Simulation summary

Compound & Symmetry & System & Theory & Result \\
\hline
GaGeSe & R$\bar{3}$m & - & r²SCAN+D4 with independent particles and HSE06's gap & difference in optical absorption threshold between polarizations 1.09 eV; photovoltaic efficiency limit for an absorber thickness of 500 nm 26.5 %; independent-particle electronic dielectric constant 9.02; linear absorption coefficient at a wavelength of 589 nm 2.70 per μm \\
SiP$_{4}$SeCl$_{2}$ & P$\bar{1}$ & gap: HSE06, wavelength: 589, thickness: 500 & r²SCAN with independent particles and HSE06's gap & difference in optical absorption threshold between polarizations 1.79 eV; linear absorption coefficient at a wavelength of 589 nm 1.42 per μm; photovoltaic efficiency limit for an absorber thickness of 500 nm 31.0 %; independent-particle electronic dielectric constant 6.32 \\
Ga3AlSb4 & I-42m & - & r²SCAN+rVV10 with independent particles and G0W0's gap & difference in optical absorption threshold between polarizations 0.00 eV; independent-particle electronic dielectric constant 12.41; photovoltaic efficiency limit for an absorber thickness of 30 nm 10.5 %; linear absorption coefficient at a wavelength of 589 nm 6.77 per μm \\
V2O3 & C2/c & - & r²SCAN+U with independent particles and r²SCAN+U's gap & difference in optical absorption threshold between polarizations 0.27 eV; independent-particle electronic dielectric constant 7.65; linear absorption coefficient at a wavelength of 589 nm 13.30 per μm; photovoltaic efficiency limit for an absorber thickness of 30 nm 8.9 % \\